crystal  case  functional  remark  result
SiH3_ad on the mixed Co–Si termination of CoSi(100) already covered by Si adatoms at an areal density of 12.8 nm⁻²  surface cell area 1.17 nm²  rev-vdW-DF2  -  shortest Si(adsorbate)–Si(surface) bond length 2.35 Å; d_Si–H of the adsorbed species 1.50 Å
SiClCH3 on the Si-terminated (110) surface of Mo3Si  -  rev-vdW-DF2  -  shortest Si(adsorbate)–Si(surface) bond length 2.36 Å; closest Si(ads)–Mo(surf) contact 2.46 Å; closest Cl(ads)–Mo(surf) contact 2.69 Å; d_C–H of the adsorbed species 1.10 Å; d_C–Si of the adsorbed species 1.88 Å; d_Si–Cl of the adsorbed species 2.23 Å
cyclo[CH(Si)CHCHCHCH] adsorbed on the Si-terminated (112) surface of tetragonal MoSi2  -  rev-vdW-DF2  -  shortest Si(adsorbate)–Si(surface) bond length 2.33 Å; closest Si(ads)–Mo(surf) contact 2.73 Å; closest C(ads)–Si(surf) contact 2.08 Å; d_Si–C of the adsorbed species 1.88 Å; maximum C–C bond distance in the adsorbate 1.56 Å
SiH2I on Si-terminated CoSi2(111) with 16.1 preadsorbed Si atoms per nm²  surface cell area 1.12 nm²  rev-vdW-DF2  -  shortest Si(adsorbate)–Si(surface) bond length 2.36 Å; d_Si–H of the adsorbed species 1.49 Å; d_Si–I of the adsorbed species 2.47 Å
SiH3SiH2 adsorbed on Si-terminated tetragonal WSi2(112)  -  rev-vdW-DF2  -  shortest Si(adsorbate)–Si(surface) bond length 2.35 Å; d_Si–H of the adsorbed species 1.50 Å; intra-adsorbate Si–Si bond length 2.35 Å
adsorbed SiHCl2 on the Ni/Si-terminated (111) surface of NiSi at a cyclopentadienyl precoverage of 1.9 nm⁻²  surface cell area 1.54 nm²  rev-vdW-DF2  -  shortest Si(adsorbate)–Si(surface) bond length 2.35 Å; max. Cl-Si bond length (adsorbate) 2.11 Å; d_Si–H of the adsorbed species 1.49 Å
SiHCl adsorbed on Si-terminated TiSi2(111) (Strukturbericht C54)  -  rev-vdW-DF2  some starts fell apart, so it may be short-lived  shortest Si(adsorbate)–Si(surface) bond length 2.52 Å; closest Si(ads)–Ti(surf) contact 2.54 Å; d_Si–H of the adsorbed species 1.50 Å; d_Si–Cl of the adsorbed species 2.10 Å
adsorbed cyclo-CH(SiH2)CHCHCHCH on the Si-terminated (210) surface of TiSi (indexed with b < c < a)  -  rev-vdW-DF2  -  shortest Si(adsorbate)–Si(surface) bond length 2.27 Å; closest Si(ads)–Ti(surf) contact 2.62 Å; closest H(ads)–Ti(surf) contact 2.00 Å; max. Si-H bond length (adsorbate) 1.57 Å; d_Si–C of the adsorbed species 1.93 Å; maximum C–C bond distance in the adsorbate 1.50 Å
SiH2 adsorbed on Si-terminated ZrSi2(021) (axes c < a < b)  -  rev-vdW-DF2  -  shortest Si(adsorbate)–Si(surface) bond length 2.32 Å; closest Si(ads)–Zr(surf) contact 2.86 Å; closest H(ads)–Zr(surf) contact 2.10 Å; max. Si-H bond length (adsorbate) 1.61 Å
SiHF on the Si-terminated (111) surface of NiSi2  -  rev-vdW-DF2  -  shortest Si(adsorbate)–Si(surface) bond length 2.42 Å; closest Si(ads)–Ni(surf) contact 2.84 Å; d_F–Si of the adsorbed species 1.63 Å; d_Si–H of the adsorbed species 1.50 Å
SiBr on the Si-terminated (10-12) surface of TaSi2  -  rev-vdW-DF2  -  shortest Si(adsorbate)–Si(surface) bond length 2.40 Å; closest Si(ads)–Ta(surf) contact 2.66 Å; d_Si–Br of the adsorbed species 2.25 Å
SiH on the Sc/Si-terminated ScSi(010) surface (c < a < b setting)  -  rev-vdW-DF2  the program warned about an electronic state  shortest Si(adsorbate)–Si(surface) bond length 2.32 Å; closest Si(ads)–Sc(surf) contact 2.87 Å; d_Si–H of the adsorbed species 1.63 Å
SiI2CH3 adsorbed on Si-terminated PtSi(011) (axes b < a < c)  -  rev-vdW-DF2  -  shortest Si(adsorbate)–Si(surface) bond length 2.35 Å; d_C–H of the adsorbed species 1.10 Å; d_C–Si of the adsorbed species 1.87 Å; max. Si-I bond length (adsorbate) 2.50 Å
SiCl2 on Si/Mo(110) at an Si precoverage of 14.3 atoms/nm²  surface cell area 1.12 nm²  rev-vdW-DF2  the surface itself rearranges; the layer rearranges into a higher form than its reference, and a lower one may exist  shortest Si(adsorbate)–Si(surface) bond length 2.37 Å; d_Cl–Si of the adsorbed species 2.09 Å
SiH2I on the Si-terminated (10-12) surface of NbSi2  -  rev-vdW-DF2  a bond is so stretched that an adsorbate may be little more than its pieces  shortest Si(adsorbate)–Si(surface) bond length 2.41 Å; closest Si(ads)–Nb(surf) contact 2.61 Å; closest H(ads)–Nb(surf) contact 1.93 Å; closest I(ads)–Si(surf) contact 2.76 Å; closest I(ads)–Nb(surf) contact 3.04 Å; max. Si-H bond length (adsorbate) 1.72 Å
SiBrCH3 adsorbed on Si-terminated HfSi(210) (axes b < c < a)  -  rev-vdW-DF2  some starts fell apart, so it may be short-lived  shortest Si(adsorbate)–Si(surface) bond length 2.44 Å; closest Si(ads)–Hf(surf) contact 2.60 Å; closest Br(ads)–Hf(surf) contact 2.71 Å; d_C–H of the adsorbed species 1.10 Å; d_C–Si of the adsorbed species 1.90 Å; d_Si–Br of the adsorbed species 2.54 Å